Calculated properties

Formula & Symmetry & System & Theory & Result \\
\hline
ordered InP$_{0.8}$As$_{0.2}$ & I$\bar{4}$, #82 & - & AM05 & hole effective mass (harmonic mean over directions) 0.093 m0 \\
AgSe$_2$Y & P$\bar{3}$m1, #164 & - & DFT (PBEsol) & hole effective mass (harmonic mean over directions) 0.281 m0; arithmetic mean of the Voigt and Reuss shear moduli 22.15 GPa; VRH-averaged elastic modulus E 59.95 GPa; elastic stiffness coefficient c$_{11}$ 106.5 GPa; elastic stiffness coefficient c$_{12}$ 48.17 GPa \\
F$_6$FeMgSn & C2, #5 & - & HSE12s & hole effective mass (harmonic mean over directions) 6.878 m0; largest local spin magnetic moment μ$_{spin}$ 3.606 Bohr magnetons \\
AsPSr$_3$ & P3m1, #156 & - & DFT (r2SCAN) & hole effective mass (harmonic mean over directions) 0.406 m0 \\
SrO4Cl2 & Ccce & sheet, 1 layer & PBEsol+D3 & hole effective mass (harmonic mean over directions) 3.185 m0 \\
Zr2Pt3Se10 & C2/m & sheet, 2 layers & r²SCAN+rVV10 & hole effective mass (harmonic mean over directions) 2.415 m0 \\
ClCuSe$_2$ & P2$_1$/c, #14 & two-dimensional (2D) nanosheet, 3 layers & r²SCAN+D3(BJ)-ATM & hole effective mass (harmonic mean over directions) 0.879 m0 \\
ordered Ge$_{0.5}$Si$_{0.5}$O$_2$ & P2$_1$/c, #14 & - & DFT (PBEsol) & hole effective mass (harmonic mean over directions) 1.281 m0 \\